DFT results

Se in place of Ge or Si at the interface of SiO2 on Si0.5Ge0.5(001), 1.62×10¹⁴ per cm² by DFT (r2SCAN) (remark: another sort of site lies lower; energies inside the oxide are probably several eV too high; a lone dopant may differ; an idealized interface; this method failed its lab check) => E(Si site, 2nd Si0.5Ge0.5 atomic layer) − E(main interface site) 0.00 eV, impurity energy on the Si sublattice in the first atomic plane of Si0.5Ge0.5, referenced to the principal interfacial site 2.78 eV, site preference energy for O substitution in the interface, measured from the main interface site -1.53 eV, site energy when replacing silicon in the interior of SiO2, with the main interface site taken as zero 7.67 eV, site energy when replacing oxygen in the interior of SiO2, with the main interface site taken as zero -1.32 eV
interfacial N_Ge or N_Si defect in the Si0.5Ge0.5/Si(111) heterostructure, 1.95×10¹⁴ per cm² by DFT (r2SCAN) (remark: another sort of site lies lower; the alloy is an ordered stand-in) => E_rel of the interface interstitial vs. the main interface site -0.18 eV, impurity energy on the Ge sublattice in the first atomic plane of Si0.5Ge0.5, referenced to the principal interfacial site 0.00 eV, impurity energy on the Si sublattice in the first atomic plane of Si0.5Ge0.5, referenced to the principal interfacial site 0.01 eV, site energy when replacing germanium in the interior of Si0.5Ge0.5, with the main interface site taken as zero 0.26 eV, energy of an interstitial in bulk Si0.5Ge0.5 relative to the main interface site -0.29 eV
(212)-oriented NiGe contact on (001)-oriented germanium, with aluminum substituted for germanium at the interface, 1.55×10¹⁴ per cm² by DFT (r2SCAN) (remark: the contact is strongly strained; an idealized interface; this method failed its lab check) => site energy when replacing germanium in the interior of NiGe, with the main interface site taken as zero 0.19 eV
Cl_i at the SiO2/Si0.5Ge0.5(001) heterointerface, 1.62×10¹⁴ per cm² by DFT (r2SCAN) (remark: a nearly equal site gives another shift; energies inside the insulator are largely the cost of charging the slab; an idealized interface; this method failed its lab check) => energy of an interstitial in bulk Si0.5Ge0.5 relative to the main interface site 2.39 eV, E_rel of the interface interstitial vs. the main interface site 0.00 eV, energy of an interstitial in bulk SiO2 relative to the main interface site 1.28 eV
interfacial B_Ge or B_Si defect in the Si0.75Ge0.25/Si(110) heterostructure, 1.19×10¹⁴ per cm² by DFT (r2SCAN) (remark: the alloy is an ordered stand-in) => site energy when replacing germanium in the interior of Si0.75Ge0.25, with the main interface site taken as zero -0.03 eV, site energy when replacing silicon in the interior of Si0.75Ge0.25, with the main interface site taken as zero -0.01 eV
Fe_Ga or Fe_In at the In0.25Ga0.75N/GaN(0001) interface, 2.85×10¹⁴ per cm² by DFT (r2SCAN) (remark: a nearly equal site gives another shift) => site energy when replacing gallium in the interior of GaN, with the main interface site taken as zero 0.07 eV, relative energy for Ga-site substitution in the 5th GaN atomic layer (main interface site taken as zero) 0.07 eV, ΔE vs. main interface site (Ga site, 3rd atomic layer of GaN) 0.06 eV, impurity energy on the Ga sublattice in the first atomic plane of GaN, referenced to the principal interfacial site 0.05 eV, E(In site, 2nd In0.25Ga0.75N atomic layer) − E(main interface site) 0.06 eV, E(Ga site, 2nd In0.25Ga0.75N atomic layer) − E(main interface site) 0.00 eV
Te incorporated on the As sublattice at the AlAs-on-GaAs(001) interface, 1.56×10¹⁴ per cm² by DFT (r2SCAN) => site energy when replacing arsenic in the interior of GaAs, with the main interface site taken as zero -0.03 eV, dopant energy when replacing arsenic in the seventh atomic layer on the GaAs side, referenced to the principal interface site -0.02 eV, ΔE vs. main interface site (As site, 3rd atomic layer of GaAs) 0.00 eV, impurity energy on the As sublattice in the first atomic plane of GaAs, referenced to the principal interfacial site 0.03 eV, E(As site, 2nd AlAs atomic layer) − E(main interface site) 0.08 eV, site energy when replacing arsenic in the interior of AlAs, with the main interface site taken as zero 0.03 eV
N in place of Si at the interface of SiO2 on Si(001), rough model, 1.69×10¹⁴ per cm² by DFT (r2SCAN) (remark: another sort of site lies lower; energies inside the oxide are probably several eV too high; a lone dopant may differ; an idealized interface; this method failed its lab check) => ΔE (interstitial in Si bulk minus main interface site) 1.62 eV, energy with respect to the main interfacial site when replacing Si in the silicon interior 1.80 eV, substitutional dopant energy in the sixth silicon atomic layer from the interface, referenced to the primary interface site 1.71 eV, energy at the substitutional site in the third Si atomic layer relative to the main interface site 1.37 eV, substitutional impurity energy in the first atomic plane of silicon, referenced to the principal interfacial site 4.31 eV, E_rel (substitutional, Si atomic layer 2, main interface site = 0) 0.00 eV
In_Ge or In_Si at the SiO2/Si0.5Ge0.5(001) interface, 1.62×10¹⁴ per cm² by hybrid DFT (HSE06) (remark: energies inside the insulator are largely the cost of charging the slab; an idealized interface; this method failed its lab check) => site energy when replacing silicon in the interior of Si0.5Ge0.5, with the main interface site taken as zero 0.21 eV, ΔE vs. main interface site (Si site, 3rd atomic layer of Si0.5Ge0.5) 0.00 eV, ΔE vs. main interface site (Ge site, 3rd atomic layer of Si0.5Ge0.5) 0.10 eV
interfacial N_Ge or N_Si defect in the Si0.75Ge0.25/Si(110) heterostructure, 1.19×10¹⁴ per cm² by hybrid DFT (HSE06) (remark: another sort of site lies lower; the alloy is an ordered stand-in) => energy with respect to the main interfacial site when replacing Si in the silicon interior 0.18 eV, impurity energy on the Ge sublattice in the first atomic plane of Si0.75Ge0.25, referenced to the principal interfacial site 0.00 eV, E_rel of the interface interstitial vs. the main interface site -0.31 eV, E(Ge site, 2nd Si0.75Ge0.25 atomic layer) − E(main interface site) 0.00 eV, site energy when replacing germanium in the interior of Si0.75Ge0.25, with the main interface site taken as zero -0.04 eV
Sn_Ge or Sn_Si at the interface between Si and the Si0.75Ge0.25(001) substrate, 1.66×10¹⁴ per cm² by DFT (r2SCAN) (remark: the alloy is an ordered stand-in) => E_rel (substitutional, Si atomic layer 2, main interface site = 0) 0.00 eV, energy with respect to the main interfacial site when replacing Si in the silicon interior 0.02 eV
Sb_Si substitutional defect at the Si(111)-SiO2 interface, abrupt-interface model, 1.95×10¹⁴ per cm² by hybrid DFT (HSE06) (remark: a nearly equal site gives another shift; energies inside the oxide are probably several eV too high; an idealized interface; this method failed its lab check) => energy with respect to the main interfacial site when replacing Si in the silicon interior 0.02 eV, energy at the substitutional site in the third Si atomic layer relative to the main interface site 0.00 eV, E_rel (substitutional, Si atomic layer 2, main interface site = 0) 0.04 eV, site energy when replacing silicon in the interior of SiO2, with the main interface site taken as zero 5.54 eV